First-principles data

| compound | space group | case | functional | remark | result |
|---|---|---|---|---|---|
| IrF6(a) → IrF5(a) + F(a) on IrAl(110)-Al/Ir | - | - | RPBE//rev-vdW-DF2 | the surface itself rearranges; it probably has a faster way to split | activation barrier from the adsorbed reactant 0.00 eV; energy of the transition state relative to the gas-phase reactant -2.59 eV |
| ion-pair dissociation of gaseous Pd(O2CH) into Pd⁺ and O2CH⁻ by electron impact | - | - | PBE0-D3(BJ)//ωB97X-D3(BJ) | not checked against measurements | thermochemical threshold energy at 0 K 7.86 eV |
| non-crystalline In–Ga–Zn oxide with [In]:[Ga]:[Zn] = 1:1:4 | - | Zn atom (neighbours O at 1.97, 2.04 and 2.06 Å; nearest metal Zn at 2.74 Å; 1.7 Å from the defect) with the most spin in its sphere at an O vacancy (charge +1; the missing O was bonded to 1 In and 3 Zn; nearest metals Zn at 1.7 Å, Zn at 1.7 Å, Zn at 1.9 Å, In at 2.4 Å and Ga at 3.6 Å) | HSE06 on r2SCAN geometries | not checked against measurements; a learned potential made the glass; the isotropic part lacks core polarization; this form is never the stable one in HSE06 | isotropic ⁶⁷Zn hyperfine coupling 298 MHz; principal ⁶⁷Zn hyperfine value (smallest in size) 290 MHz; principal ⁶⁷Zn hyperfine value (middle in size) 291 MHz; principal ⁶⁷Zn hyperfine value (largest in size) 314 MHz |
| zinc metal | P6_3/mmc | intrinsic I_1 fault on the (0001) plane | r2SCAN | not checked against measurements | fault energy 58.0 mJ/m²; fault energy before relaxation 53.8 mJ/m² |
| reaction SiCl2SiCl3* → SiCl3* + SiCl2* on Si-terminated tetragonal MoSi2(112) precovered with 3.2 CH per nm² | - | 1.24 nm² cell | harmonic transition-state theory on optB88-vdW//rev-vdW-DF2 | the same calculation in rev-vdW-DF2 missed its lab check on clean surfaces' barriers; the surface itself rearranges; the barrier may be too high, as the path starts above the reactants' lowest state | log10 of the backward rate constant in s⁻¹ (300 °C, per site at unit coverages) -2.7 |
| TaP | I41md | free-standing 1.16 nm thick (100) film, 7 atomic layers | RPBE on rescaled r2SCAN geometries | - | density of states at the Fermi level 0.283 states/(eV atom) |
| gaseous N,N'-diisopropylacetamidine (HiPr-amd) | - | C atom (bonded to 2 N and C), isolated molecule | PBEsol ΔSCF on r2SCAN+rVV10 geometries | - | core-level C 1s binding energy (from the vacuum level, calibrated to one measured line) 291.88 eV; core-level C 1s binding-energy shift (relative to C bonded to 4 H in gaseous CH4) 1.04 eV |
| Ca2MgPt2 | Immm | r2SCAN structure, axes a < b < c | HSE06 | - | product ρλ of resistivity and mean free path (constant mean free path, along a) 13.3 ×10⁻¹⁶ Ω m²; product ρλ of resistivity and mean free path (constant mean free path, along b) 13.4 ×10⁻¹⁶ Ω m²; product ρλ of resistivity and mean free path (constant mean free path, along c) 19.1 ×10⁻¹⁶ Ω m²; product ρλ of resistivity and mean free path (constant mean free path, from the conductivity's mean over directions) 14.8 ×10⁻¹⁶ Ω m² |
| HfO2 in the tetragonal P42/nmc phase with 6.25% titanium substitution on the cation sublattice | - | clamped to the polar phase's (001) plane at -1% biaxial strain, in its own lowest orientation, one quasi-random Hf30Ti2O64 cell | r2SCAN | not checked against measurements; the tetragonal cell is distorted, and is tetragonal only on average | shortest edge of the pseudocubic cell 4.961 Å; middle edge of the pseudocubic cell 5.126 Å; longest edge of the pseudocubic cell 5.190 Å |
| one Zn atom on substrate-free monolayer 1H-WSe2 with one vacant W site | - | where it lands from above | r2SCAN+rVV10 | - | Bader charge of Zn 0.86 e; Hirshfeld moment of Zn 0.05 μB; net spin moment 2 μB; shortest Zn-Se distance 2.59 Å |
| interstitial H near the interface of amorphous SiO2 on amorphous InGaZnO4 (model 2) | - | 2.0 Å into the amorphous SiO2 from interface 2, bonded to 1 O at charge +1, bonded to 1 Ga + 1 In at charge -1 | HSE06 | one site in one model; shallow levels aren't counted | stable charge across the gap of amorphous InGaZnO4 1 e |
| bare RuAl(110) surface | - | surface Ru atom (bonded to 6 Al and 4 Ru, and to I of the adsorbate; 0.1 Å above the adsorbate-free surface's top heavy atom; one of 5 alike) beside reacted SiI4 (split into ISi (on Ru) and 3 × I (on Ru)), coverage 1.00 per nm² | PBEsol ΔSCF on r2SCAN+rVV10 geometries | its lab check passed, but had no case like this; other products may be lower | core-level Ru 3d5/2 binding-energy shift (relative to the substrate's own line) 0.08 eV |
| non-crystalline In–Ga–Zn oxide with [In]:[Ga]:[Zn] = 2:1:2 | - | Ga atom (neighbours O at 1.83, 1.84, 1.85 and 1.87 Å; nearest metal Zn at 3.07 Å), defect-free, quenched sample 3 | r2SCAN | not checked against measurements; a learned potential made the glass | initial-state Ga 1s binding-energy shift (relative to its element's mean in the defect-free film) -0.02 eV |
| cobalt monoaluminide | Pm-3m | freestanding [111]-oriented nanowire, 0.84 nm in diameter,, 24 atoms per repeat, as Al12Co12 | RPBE on rescaled PBEsol geometries | this method missed its lab check on elements' work functions | work function 4.46 eV |
| CuAl2 | I4/mcm | free-standing 0.37 nm thick (101) film, 6 atomic layers, both faces Al-terminated and cut 0.34 Å above the next Cu layer | r2SCAN | - | density of states at the Fermi level 0.490 states/(eV atom) |
| surface-hydroxylated m-HfO2(-111) (2.3 OH_t and 2.3 OH_br per nm²) | - | N atom (in C6H18HfN3; bonded to 2 C and Hf, and to Hf of the surface; one of 2 alike) of the adsorbed product of the step O-H* + HfCp(NMe2)3 → O-Hf(NMe2)3* + CpH, coverage 0.76 per nm² | r2SCAN ΔSCF on r2SCAN+rVV10 geometries | its lab check passed, but had no case like this; the product may have lower forms | core-level N 1s binding energy (from the vacuum level of the adsorbate-free surface, calibrated to one measured line) 403.09 eV |
| gaseous NSi2H6⁺ | - | singlet, rearranged, cation of: disilylaminyl radical | ωB97X-D3(BJ) | - | zero-point energy 1.617 eV |
| Sn on In's site near the interface of amorphous Al2O3 on bixbyite In2O3(001) | - | 3.7 Å into the bixbyite In2O3 from interface 1 | HISS | one site in one model; shallow levels aren't counted | stable charge across the gap of bixbyite In2O3 1 e |
| an isolated pair of neutral C and Sb atoms | - | lowest electronic state found, head-on collision, by centre-of-mass energy | scalar-relativistic ωB97M-V | not checked against measurements | distance of closest approach (at 1000 eV) 0.4299 Å; distance of closest approach (at 3000 eV) 0.273 Å |
| w-aluminium nitride | - | vacancy-hydrogen pair (Va(Al)–H(i)), charge -1, spin 1/2, about Cs symmetry, nucleus: N with 3 Al at 1.80 to 1.82 Å, 3.36 Å from the atom with the most spin, mean of 2 alike | PBEsol on HSE06 geometries | the sign means little, as η is near 1 | quadrupole coupling eQVzz/h of ¹⁴N -0.46 MHz |
| (101) face of alpha-cristobalite SiO2 carrying 4.9 hydroxyls per square nanometre as single silanols | - | C atom (in C12H31AlN3; bonded to 2 H, N and C; C-N 1.45 Å, C-C 1.53 Å; one of 4 alike) of reacted Al(NEt2)3 (turned into C12H31AlN3 (with H from the slab, on O)), coverage 0.61 per nm² | r2SCAN+rVV10 | other products may be lower | bond length C-H 1.10 Å; height above the adsorbate-free surface's top heavy atom 3.7 Å |
| gas-phase dissociative ionization e⁻ + MoCl3(OtBu) → MoCl2(OtBu) + Cl⁺ + 2 e⁻ | - | - | PBE0-D3(BJ)//ωB97X-D3(BJ) | not checked against measurements | thermochemical threshold energy at 0 K 16.40 eV |
| Cu_4 cluster on 1L-MoS2 | - | lowest form found, unreacted with the surface | r2SCAN+rVV10 | this method missed its lab check | binding energy per atom against isolated adatoms (positive if bound) 0.64 eV; energy to detach one atom as an isolated adatom 1.13 eV; energy per atom relative to the bulk metal 1.72 eV; binding energy per atom against free atoms (positive if bound) 2.42 eV; energy to split into adsorbed clusters of 2 and 2 atoms 1.56 eV |
| F-terminated Si(100)-(2×1) (one F per dimer atom) | - | etch step (*Si)2(*SiF)Si• + CH2F2(g) → (*Si)2(*SiF)SiF + CH2F(g) (the dangling bond taking F from CH2F2), 1.18 nm² cell | HSE06-D3(BJ)//r2SCAN+rVV10 | its k-points omit Γ, so the gap may be too wide | calculated gap of the thin slab with its surface states (before the step) 1.44 eV; highest occupied level of the slab (before the step, relative to vacuum) -6.73 eV; lowest unoccupied level of the slab (before the step, relative to vacuum) -5.29 eV; calculated gap of the thin slab with its surface states (after the step, with any gaseous product gone) 1.88 eV; highest occupied level of the slab (after the step, with any gaseous product gone, relative to vacuum) -7.14 eV; lowest unoccupied level of the slab (after the step, with any gaseous product gone, relative to vacuum) -5.25 eV |
| monoclinic ZrO2 (P21/c) alloyed with Sn at 18.8% of the metal sites | - | stress-free, one quasi-random Zr26Sn6O64 cell | LDA | - | mean static permittivity (at fixed strain) 19.4; lowest principal static permittivity (at fixed strain) 15.8; middle principal static permittivity (at fixed strain) 19.7; highest principal static permittivity (at fixed strain) 22.6 |
| h-BN-like GaN with 16.7% La substitution on the cation sublattice, layers constrained to be planar | - | clamped to the wurtzite phase's (0001) plane at +2% biaxial strain, one quasi-random Ga40La8N48 cell | LDA | not checked against measurements | lattice constant a 3.351 Å; lattice constant c 5.127 Å |
| B-substituted AlN in the rocksalt structure (B cation-site fraction 8.33%) | - | stress-free, one quasi-random Al44B4N48 cell | HSE06 on r2SCAN+rVV10 geometries | not checked against measurements | highest filled level relative to the wurtzite phase's (aligned at the anions) 0.80 eV; lowest empty level relative to the wurtzite phase's (aligned at the anions) -0.17 eV |
| N on O's site in amorphous InGaZnO4 of low density (4.75 g/cm³) | - | - | HISS | a learned potential made the glass; not checked against measurements, and a related check on crystals missed; a single hole may be bound too weakly | standard deviation over sites of the effective correlation energy U 0.72 eV |
| methylated silica glass (SiCOH) with three Si atoms for every two methyl groups (simulation cell Si27C18O45H54) | - | one CO molecule, at one cell's lowest site, centred 2.51 Å from the nearest atom of the undisturbed glass, closest contact O to H 2.55 Å, at rest | r2SCAN+rVV10 | the glass is a bond-switching model | Bader charge of the molecule -0.02 e; bond length in the molecule 1.136 Å; largest displacement of an atom of the glass 0.44 Å; strain energy of the glass 0.02 eV |
| aqueous conversion of [Fe(C3H4N2)(OH)(H2O)4]⁺ (octahedral, quintet, ligand bound by 1 ring N, protonated at ring N) to [Fe(C3H4N2)(OH)(H2O)2]⁺ (tetrahedral, quintet, ligand bound by 1 ring N, protonated at ring N) | - | balanced by liquid water; ligand, in any protonation state: imidazole | PBE0-D3(BJ)/SMD//B3LYP-D4 with no outer waters | not checked against measurements | standard Gibbs energy change at 25 °C -6.6 kJ/mol |
| ZrO2 in the monoclinic P21/c structure, Al content 6.25% of cation sites, oxygen-vacancy content 1.56% compensating and 3.12% uncompensated, per oxygen site | - | stress-free, one quasi-random Zr30Al2O61 cell | r2SCAN+rVV10 | - | mean Born effective charge of Al 3.30 e; mean Born effective charge of Zr 5.14 e; mean Born effective charge of O -2.63 e |
| methyl-terminated OSG (SiCOH) with Me/Si = 1.0 (Si22C22O33H66 cell) | - | one N2 molecule, at one cell's bottleneck, centred 1.94 Å from the nearest atom of the undisturbed glass, closest contact N to H 2.44 Å | rev-vdW-DF2 on r2SCAN+rVV10 geometries | not checked against measurements; the glass is a bond-switching model; what the saddle joins is unconfirmed; a lower path may be missing; the top is approximate, as no saddle converged | barrier to permeation (highest point of the easiest path through the glass, relative to the free gas) 0.27 eV; barrier to diffusion (highest point of the easiest path through the glass, relative to the lowest site) 0.47 eV |